Q: What does DFT (PBE) give for Mg2TiGeO6 [R3] (at 5 GPa)?
A: The mean electron effective mass is 1.43 m_e.

Q: What does DFT-LDA give for TiSSe [P6̄m2, hexagonal] (remark: doubtful)?
A: The density of states within about 0.2 eV of the Fermi level is 0.413 states/eV per atom.

Q: What does r2SCAN meta-GGA give for Li2CuF4 [P21/c]?
A: The computed band gap is 1.81 eV.

Task: estimate the PET-MAD-S 1.6 (machine-learned potential) result for Ir₂PtPdSi₄ [Pm, monoclinic] ((001) in-plane biaxial strain of -3.6%).
Answer: volume 13.9 Å³/atom